First-principles data

Si(111)–CH$_3$ (one Si–CH$_3$ bond on each surface Si), surface Si atom (bonded to 3 Si, and to C of the adsorbate; 1.9 Å below the adsorbate-free surface's top heavy atom) beside reacted CF2 (turned into C2H3F2 (with CH3 from the slab, on Si)), areal coverage of 0.87 per square nanometer; PBEsol ΔSCF on r2SCAN+rVV10 geometries (remark: other products may be lower); core-level Si 2p3/2 binding energy (from the vacuum level of the adsorbate-free surface, calibrated to one measured line): 103.55 eV; core-level Si 2p3/2 binding-energy shift (relative to the substrate's own line): 0.35 eV
bare β-Si3N4(10-10), surface Si atom (bonded to 3 N, and to Cl of the adsorbate; 0.4 Å above the adsorbate-free surface's top heavy atom) beside reacted BCl3 (split into BCl2 (on N) and Cl (on Si)), coverage 0.76 per nm²; HSE06 ΔSCF on r2SCAN+rVV10 geometries (remark: its lab check passed, but had no case like this; other products may be lower); core-level Si 2p3/2 binding energy (from the vacuum level of the adsorbate-free surface, calibrated to one measured line): 108.06 eV; core-level Si 2p3/2 binding-energy shift (relative to the substrate's own line): 0.62 eV
Si0.5Ge0.5(100)-(2×1), with one Cl on each dimer atom, surface Si atom (bonded to 2 Si and Ge, and to Cl of the adsorbate; 3.4 Å below the adsorbate-free surface's top heavy atom) beside reacted Cl2 (split into 2 × Cl (on Si)), coverage 0.82 per nm²; r2SCAN ΔSCF on r2SCAN+rVV10 geometries (remark: one random arrangement of the alloy; other products may be lower); core-level Si 2p3/2 binding energy (from the vacuum level of the adsorbate-free surface, calibrated to one measured line): 106.13 eV; core-level Si 2p3/2 binding-energy shift (relative to the substrate's own line): 0.83 eV; initial-state part of the Si 2p3/2 shift (relative to the substrate's own line): 0.67 eV; final-state (screening) part of the Si 2p3/2 shift (relative to the substrate's own line): 0.16 eV